Task: estimate the optB88-vdW//rev-vdW-DF2 result for the reaction SiHCl2* → SiHCl* + Cl* on Cu(111) (remark: not checked against measurements).
Answer: reaction energy (each species adsorbed separately) 0.03 eV

Q: What does scalar-relativistic r²SCAN give for the Y + Au system (two neutral atoms in free space) (lowest of the calculated electronic states)?
A: The energy of the next electron configuration found above the lowest (0.35 Å apart) is 0.12 eV, the energy of the next electron configuration found above the lowest (0.4 Å apart) is 0.32 eV, the energy of the next electron configuration found above the lowest (0.45 Å apart) is 0.77 eV, the energy of the next electron configuration found above the lowest (0.5 Å apart) is 0.04 eV, the energy of the next electron configuration found above the lowest (0.6 Å apart) is 0.28 eV and the energy of the next electron configuration found above the lowest (0.7 Å apart) is 0.35 eV.